Computed values

Within HSEsol, a freestanding sheet of GaInCl6 is found to have an electron affinity of 3.4 eV. Within HISS, a (001) slab of InNaSi2O6 clinopyroxene (film thickness 5.1 Å) is found to have an electron affinity of 3.8 eV.